Computed values

- aminated monoclinic HfO2(001), with 3.8 bridging NH2 and 3.8 bridging OH per nm², reaction C4H9S* → C4H8 + S* + H* at a full inhibitor layer of butanethiol (bound by BuSH + NH2* → C4H9S* + NH3; 3.8 per nm²), 1.06 nm² cell: transition-state theory on HSE06-D3(BJ)//r2SCAN+rVV10 (remark: r2SCAN+rVV10 missed its lab check on layers' densities and losses; a higher saddle may lie on the way; other bonds change too; the slab has a lower form; with estimated vibrations) log10 of the net rate per site in s⁻¹, ignoring competing reactions (150 °C) -22.4, log10 of the net rate per site in s⁻¹, ignoring competing reactions (250 °C) -15.5, log10 of the net rate per site in s⁻¹, ignoring competing reactions (350 °C) -10.8, log10 of the net rate per site in s⁻¹, ignoring competing reactions (450 °C) -7.4
- TiN (100), bare, (1,3-cyclohexadiene)(p-cymene)ruthenium adsorbed on a full inhibitor layer of acetylacetone (enol) (bound by Hacac → C5H7O2* + ½ H2; 3.4 per nm²), 1.78 nm² cell: r2SCAN+rVV10 (remark: its electronic state is in doubt) shortest distance from the molecule's H to an inhibitor's H 2.14 Å, height of the precursor's Ru above the undisturbed layer's top heavy atom 3.8 Å, net Bader charge of the adsorbed molecule 0.00 e